First-principles data

Calculations on GaB2P3 in P3m1 with hybrid DFT (HSE06) yield a bulk modulus of 131 GPa.

With PET-MAD-S 1.6 (machine-learned potential), we obtain for orthorhombic YZrCu<sub>2</sub> in Amm2 a bulk modulus of 79 GPa.

Calculations on monoclinic Sn<sub>3</sub>Ge<sub>2</sub>Si<sub>3</sub> in Cm with GFN1-xTB (tight binding) yield a bulk modulus of 64 GPa.

With hybrid DFT (HSE06), we obtain for hexagonal TiLi<sub>2</sub> in P6/mmm a bulk modulus of 38 GPa.

Calculations on orthorhombic Y<sub>2</sub>ZnAl in Imm2 with PET-OMAD-S (machine-learned potential) yield a bulk modulus of 58 GPa.

Calculations on tetragonal Au<sub>2</sub>ZnGeTe<sub>4</sub> in I-4 with DFT (PBEsol) yield a bulk modulus of 55 GPa.

With DFT (PBEsol), we obtain for orthorhombic Fr<sub>2</sub>Na<sub>2</sub>TeSe in Imma a bulk modulus of 17 GPa.

With BEEF-vdW, we obtain for rhombohedral HgCd<sub>3</sub>S<sub>3</sub>Se in R3m a bulk modulus of 46 GPa.

Calculations on orthorhombic Co<sub>4</sub>Pd in Immm with EAM (force field) yield a bulk modulus of 175 GPa.

With DFT (PBEsol), we obtain for orthorhombic Ca<sub>2</sub>PtZn in Amm2 a bulk modulus of 49 GPa.

With PET-OMAD-S (machine-learned potential), we obtain for orthorhombic B<sub>5</sub>P<sub>4</sub>Sb in Imm2 a bulk modulus of 147 GPa.

With PET-MAD-S 1.6+D3(BJ) (machine-learned potential), we obtain for Mg2CdZn2S5 in I-4m2 a bulk modulus of 68 GPa.

With PET-OMAD-S (machine-learned potential), we obtain for Ti3Mo2Si3C8 in P3m1 a bulk modulus of 189 GPa.

Calculations on tetragonal TiNi<sub>2</sub>Cu in I-4m2 with DFT (PBEsol) yield a bulk modulus of 197 GPa.

With DFT-LDA, we obtain for cubic NbMo in Pm-3m a bulk modulus of 243 GPa.

Calculations on tetragonal InAl<sub>2</sub>PAs<sub>2</sub> in I-4m2 with DFT (PBEsol) yield a bulk modulus of 71 GPa.